Computed values

amorphous In-Ga-Zn-O (In:Ga:Zn = 3:2:1), O atom (bonded to 1 In and 2 Ga; 2.63 Å from the defect) at interstitial H (charge -1; as a hydroxyl; nearest metals Ga at 2.6 Å, Ga at 2.6 Å, In at 2.6 Å, Ga at 2.6 Å and In at 2.7 Å) by LAK on r2SCAN geometries (remark: such values missed their lab check; a learned potential made the glass; it may ionize in a larger cell; metals trap two of the electrons, and in HSE06 such forms are almost never as stable as charge +1) -> C_Q(¹⁷O) 5.07 MHz
antimony in place of an zirconium atom in amorphous Zr₄₁Si₁₁N₄₈, site-averaged by RPBE on r2SCAN geometries (remark: not checked against measurements; a learned potential made the glass) -> E_sub with μ_Sb and μ_Zr set to the bulk elements 4.30 eV
baddeleyite-type hafnium dioxide, complex of an Al substitutional on Hf and a Nb substitutional on Hf, -1 charge state, S = 1/2, symmetry close to C1 by DD-PBE0 on HSE06 geometries -> sum of Al atomic spin populations 0.00 electrons, sum of Hf atomic spin populations 0.04 electrons, sum of Nb atomic spin populations 0.75 electrons, sum of O atomic spin populations 0.20 electrons
diffusion of the N vacancy along the Σ7 (321)[-111] symmetric tilt grain boundary in rock-salt TiN by DFT-PBEsol (remark: not checked against measurements) -> energy barrier to migration along [1̄11] 2.66 eV, energy barrier to migration along [14̄5] 2.66 eV, lowest-direction migration energy relative to bulk -1.06 eV, migration barrier in the easiest direction minus the bulk's, plus the segregation energy -1.51 eV